Computed values

HISS run on Ti9Zn3CN2 in P-3m1 finished: computed E_gap = 0.00 eV
DFT-HSE06 run on In5BAs6 in Pm finished: computed E_gap = 0.25 eV